Simulation summary

We ran r2SCAN on Sr₂ZrO₄ in Pbam (at 300 K) and found that its a-axis phonon thermal conductivity κph is 5.1 W/mK, its b-axis lattice thermal conductivity is 5.4 W/mK and its κL,c is 9.2 W/mK.

We ran r2SCAN on K3LuSi2O7 in P63/mmc (remark: has imaginary modes; without LO-TO splitting) and found that its highest-frequency Γ mode without LO–TO splitting is 1102 1/cm.

When CsCl-type FeSi is calculated with r2SCAN, the 1D u_rms(Fe) at 0 K is 0.035 Å and the 1D u_rms(Si) at 0 K is 0.043 Å.

We ran r2SCAN on Nb₂NiRuSn₂ in I4̄2d and found that its square root of the c-axis mean-square displacement (MSD) of Sn at 298 K is 0.066 Å and its root-mean-square displacement of tin perpendicular to the c axis at 298 K is 0.066 Å.